Calculated properties

Calculations on CoAg3Cu2 [C2/m] with MACE-MPA-0 (machine-learned potential) yield a lowest ω_opt(Γ) (< 0 if imaginary) of 67.28 1/cm.
With HLE17, we obtain for tetragonal TaMnNi₁₄ [P4/mmm, #123] an electronic density of states near the Fermi level (within about 0.4 eV) of 1.052 states/eV per atom, a spin polarisation near the Fermi level of -54.36 % and a largest single-site spin moment (m_max) of 3.966 μ_B.